Simulation summary

SrBrCl (space group F-43m)
functional: RPA@r2SCAN
energy of mixing from SrCl2 and SrBr2 in the Fm-3m structure: 14.16 meV/atom